First-principles data

Nb_4 on ML 1T-HfS₂, unreacted adsorbed state by r²SCAN+rVV10 (remark: this method missed its lab check; rests on an intact structure that is metastable against reacting with the surface; the flat form isn't level) → flat-lying to heaped or upright conversion energy -0.52 eV
diffusion of the pair of substitutional P and a vacancy on Si sites along the (011) twin boundary in MnP-type NiSi by DFT (PBEsol) (remark: not checked against measurements) → defect segregation energy, E_seg, from the NiSi bulk to the boundary (negative for attraction) -0.31 eV
the aqueous cleavage of the Si-O bond of SiF3-OSiH3 (a cluster model of SiO2) by F⁻, 2 further explicit waters, etchant at 1 mol/L, associative path by DLPNO-CCSD(T)/CBS//B3LYP-D4 plus ωB97M-V/SMD solvation (remark: this method missed its lab check) → relative Gibbs energy of intermediate 1 (adduct, 25 °C, separated reactants = 0) -45.8 kJ mol⁻¹, ΔG_TS2 relative to the free reactants (Si-O bond forming, T = 25 °C) -24.8 kJ mol⁻¹, G_rel of intermediate 2 (adduct, 25 °C, reference: reactants at infinite separation) -26.7 kJ mol⁻¹, relative free energy of TS3 (2 H transfers, 25 °C, isolated reactants = 0) 16.4 kJ mol⁻¹, relative free energy ΔG of the adduct INT3 at 25 °C with the separated reactants as reference -5.8 kJ mol⁻¹, G_rel of the 4th TS (Si–O bond-breaking step, 25 °C, separated reactants as reference) -8.2 kJ mol⁻¹
hafnium zirconate (HfZrO₄) (Pc), Mn_Hf defect, polar orthorhombic phase, Hf and Zr in alternate (001) planes, charge 0, spin 3/2, about C1 symmetry, nucleus: Zr with 7 O at 2.03 to 2.31 Å, 3.38 Å from the atom with the most spin by HSE06 hybrid DFT (remark: hardly checked against measurements for such a metal; the isotropic part lacks core polarization) → ⁹¹Zr dipolar hyperfine term T (A∥ = a_iso + 2T) -0.38 MHz
amorphous SiO2 with 4.1 OH per nm², O atom (in C12H28HfO4; bonded to C and Hf; O-C 1.41 Å, O-Hf 1.93 Å; one of 2 alike) of reacted Hf(OiPr)4 (split into C9H21HfO3 (on O) and C3H7O (on Si)), coverage 0.34 per nm² by HSE06 ΔSCF on r²SCAN+rVV10 geometries (remark: not checked against measurements; one small patch, and a learned potential made the glass; the surface is metastable, as it has a lower form; other products may be lower) → core-level O 1s binding-energy shift (relative to O bonded to C and Hf in gaseous Hf(OiPr)4) -0.14 eV
tetragonal (P42/nmc) Hf0.5Zr0.5O2 with Na on 6.25% of the cation sites and compensating vacancies on 4.69% of the O sites, stress-free, one quasi-random Hf15Zr15Na2O61 cell by r²SCAN+rVV10 (remark: this method missed its lab check; the tetragonal cell is distorted, and is tetragonal only on average) → energy difference from the polar Pca2_1 phase, E − E(Pca2_1) -52.5 meV per formula unit
Zr transport along the coincidence interface of Cu(111) with β-Si₃N₄(0001), near-coincidence 9:1 cell, rotated through 0°, Si₃N₄ layer under -0.3% and -0.3% in-plane strain by RPBE (remark: the same calculation in r2SCAN missed its lab check; an idealized interface; may depend on the cell's width) → ΔE(Zr_Cu–V_Cu) vs. the lowest-energy Zr configuration there 0.00 eV
AlI3 adsorbed on Al-terminated D023-ZrAl3(110) by rev-vdW-DF2 (remark: some starts fell apart, so it may be short-lived) → shortest Al-Zr distance (adsorbate Al, surface Zr) 2.80 Å, minimum Al(ads)-Al(surf) bond distance 2.92 Å, shortest I-Al distance (adsorbate I, surface Al) 2.79 Å, d_max(Al-I) within the adsorbate 2.79 Å
TiN(001)/m-HfO₂(010)/TiN(001) stack with 7.5 extra O atoms per nm², added O atom (bonded to 4 Ti at 1.98 to 2.27 Å; 0.3 Å into the electrode from the electrode's outer plane) at interstitial O (0.3 Å into the electrode from the electrode's outer plane) in a stack by r²SCAN ΔSCF (remark: atoms' shifts narrowly missed their lab check; one small model of the interface; includes a wider rearrangement of the stack; atoms move off their sites; the shift's zero is unsure by a few tenths of an eV; includes this model's interface dipole) → O 1s core-level shift relative to the mean binding energy 3 to 5.5 Å from the metal in defect-free monoclinic HfO₂(010) -0.27 eV
single In adatom at a type-A step edge (square microfacet) of Ru(0001) by r²SCAN+rVV10 (remark: this method missed its lab check on metal adatoms; the slab's magnetism may be an artefact) → adatom binding energy at the foot of the step, relative to the free atom (negative if bound) -4.486 eV
Mo(110), with half a layer of O in threefold hollows (2×1), band of the antisymmetric N-H stretch of weakly hydrogen-bonded NH2 bonded to two Mo (one mode per cell) at the reacting site after the step NH3 → NH2* + H* (NH3 dissociates at a bond to H), 1.1 nm² cell by rev-vdW-DF2 (remark: not checked against measurements; the product may have lower forms) → IR intensity per cell from the dynamic dipole normal to the surface 0.8 km/mol
hexagonal gallium(III) nitride, As_N-Be_Ga associate, charge 0, spin 1/2, about Cs symmetry, nucleus: Ga with 3 N at 1.92 to 1.93 Å and 1 As at 2.30 Å, 2.3 Å from the atom with the most spin by r²SCAN on HSE06 geometries (remark: the isotropic part lacks core polarization; in a test radical the isotropic part was over 25% off the all-electron value) → isotropic hyperfine parameter a(⁶⁹Ga) -39.2 MHz, axial hyperfine coupling constant b of ⁶⁹Ga (with A∥ = a + 2b) 4.55 MHz